Computed values

## rhombohedral Pb$_2$CdSnTe$_4$ (space group R$\bar{3}$m)
r²SCAN results
bulk modulus B$_0$: 45 GPa